Simulation summary

With DFT (r2SCAN), we obtain for a neutral Co vacancy (site 4 of 4) in TiWCo8Al2 (P3m1) (36-atom cell, from the pure elements) an energy of formation of 1.1 eV.
Calculations on an isolated sheet of monoclinic MgSnAt₄ (C2/m) (thickness of 2 layers) with MGGAC yield a VBM depth below vacuum of 5.4 eV.